Computed values

TaN (tantalum mononitride) [P$\bar{6}$m2], vacancy-mediated Mn diffusion, substitutional on the N site, paired with V_N | r²SCAN | Bader charge on Mn in the most stable configuration -1.11 e | magnetic moment of the manganese atom in the minimum-energy configuration 0 μ_B | relaxation volume in the lowest-energy state 10.9 Å^3 | shortest Mn-N distance in the lowest-energy state 2.05 Å | shortest Mn-Ta distance in the lowest-energy state 2.22 Å